Calculated properties

crystal & system & theory & remark & bonded Ga–H distance [Å] & shortest Ga–As bond length [Å] & distance from Ga to its farthest bonded As neighbor [Å] \\
\hline
clean (110)-oriented GaAs surface & surface Ga atom (bonded to H and 3 As; 0.1 Å below the adsorbate-free surface's top heavy atom) beside the adsorbed product of the step H2 → H* + H* (H2 dissociates at a bond to H), coverage 0.74 per nm² & r2SCAN+rVV10 & the product may have lower forms & 1.55 & 2.44 & 2.54 \\